r²SCAN+U predicts that SrLaFe2O6 (space group No. 155) has a mean Bader basin volume V_Bader of Sr of 15.1 Å3, a mean Bader basin volume V_Bader of La of 17.5 Å3, a mean Bader basin volume V_Bader of Fe of 6.9 Å3 and a mean Bader basin volume V_Bader of O of 11.9 Å3.

r2SCAN gives Y2Rh3ZnGa4 (space group No. 115) a mean Bader basin volume V_Bader of Y of 15.7 Å3, a mean Bader basin volume V_Bader of Rh of 22.3 Å3, a mean Bader basin volume V_Bader of Zn of 15.1 Å3 and a mean Bader basin volume V_Bader of Ga of 16.0 Å3.